Si-doped polar orthorhombic ZrO2 (Pca2₁) with Si on 6.25% of cation sites, cell relaxed to zero stress, single Zr30Si2O64 SQS, all units switched together through Pbcm, oxygen penetrating the cation planes; DFT (LDA) (remark: not checked against measurements); polarization switching barrier: 166.3 meV per formula unit; total energy change on polarization reversal with the dopant configuration frozen: 0.1 meV per formula unit; P_sp (half the switching charge along c): 78.8 μC/cm2
gas-phase reaction MoO2(NEt2)2 → MoO2(NEt2) + NEt2; r2SCAN-D4//PBE0-D3(BJ) (remark: not checked against measurements); enthalpy of bond dissociation at 298 K: 315.6 kJ mol⁻¹
monoclinic (P21/c) ZrO2 with Sr on 6.25% of the cation sites and compensating vacancies on 3.12% of the O sites, with the dopants filling adjacent cation planes in turn, normal to the polar phase's b axis, stress-free, Zr30Sr2O62 cell; DFT-r2SCAN (remark: not checked against measurements); tr(ε_∞)/3: 4.74
F_O defect in a-Ga-Zn-O (Ga/Zn = 2/1), at an O site with original Ga–O bond lengths of 1.87, 1.90 and 1.94 Å; DD-PBE0 (remark: a learned potential made the glass; not checked against measurements; one site in one model); reaction energy E_r for occupying the vacant O site from ½F2 (charge state going from 0 to +1, electron chemical potential at the CBM, negative if downhill): -3.04 eV; reaction energy E_r for occupying the vacant O site from ½F2 (charge state going from +2 to +1, electron chemical potential at the CBM, negative if downhill): -5.45 eV
the gas-phase dissociative ionization e⁻ + NS → N⁺ + S + 2 e⁻; B2GP-PLYP-D3(BJ)//ωB97X-D3(BJ) (remark: not checked against measurements); thermochemical threshold at 0 K: 19.16 eV
BF* + H* -> HF* + B* step on the Rh(211) slab; r2SCAN+rVV10//rev-vdW-DF2 (remark: the same calculation in rev-vdW-DF2 missed its lab check; the slab's lower magnetic state isn't used); barrier height from the separately adsorbed reactants: 2.03 eV
diamond cubic Si (space group Fd-3m), Nb on Si's site, charge 0, spin 1/2, about D2d symmetry, nucleus: Si with 4 Si at 2.35 to 2.36 Å, 4.5 Å from the atom with the most spin, mean of 4 alike; DFT-HSE06 (remark: the isotropic part lacks core polarization); weakest principal silicon-29 hyperfine coupling: 0.64 MHz; intermediate-magnitude principal value of the ²⁹Si hyperfine tensor: 0.73 MHz; largest-magnitude principal value of the ²⁹Si hyperfine tensor: 1.14 MHz
reduced-density amorphous InGaZnO4 (ρ = 5.53 g cm⁻³), O atom (bonded to 2 In and 1 Ga; 1.93 Å from the defect) at an O vacancy (charge 0; the missing O was bonded to 2 In and 1 Ga; nearest metals Ga at 1.2 Å, In at 1.8 Å, In at 2.6 Å, Ga at 3.3 Å and Zn at 3.6 Å); LAK on r2SCAN geometries (remark: such values missed their lab check; a learned potential made the glass); ¹⁷O QCC (C_Q): 5.14 MHz